DFT results

Formula & Symmetry & System & Theory & Remark & Defect formation energy [eV] \\
\hline
Nb3MoRu2 & P4/mmm & neutral Ru-on-Nb antisite (14-fold site), 24-atom cell, from the pure elements & rMS-RPBEl & - & 1.13 \\
Y5AgCu2 & I4/mcm, tetragonal & neutral copper vacancy, 32-atom simulation cell, with respect to the elemental phases & HSE06 & doubtful: it includes the strain energy of another functional's geometry & 0.96 \\
Zr4CuC2 & Cmcm & neutral Cu-on-Zr antisite (next to 3 C), 28-atom cell, from the pure elements & HSE06 & doubtful: it includes the strain energy of another functional's geometry & 3.12 \\
Nb3Mo & P4/mmm, tetragonal & neutral niobium vacancy (next to 8 Nb), Mo-rich environment, 32 atoms per supercell & PBEsol & - & 2.64 \\
SrPd2ZnGa & I-4m2, tetragonal & neutral interstitial oxygen, 25-atom simulation cell, with respect to the elemental phases & OFR2 & doubtful: it includes the strain energy of another functional's geometry & -2.49 \\
BaCu2P2 & P4/nmm, tetragonal & neutral interstitial hydrogen, 30-atom simulation cell, with respect to the elemental phases & PBEsol & - & 0.16 \\
Ga3Al2As4Sb & Cm, monoclinic & neutral gallium vacancy (site 3 of 3), 30-atom simulation cell, with respect to the elemental phases & PBEsol & - & 2.46 \\
YHf2Zr3N6 & P-1 & neutral Zr-on-Hf antisite, 36-atom cell, from the pure elements & r2SCAN & - & -0.12 \\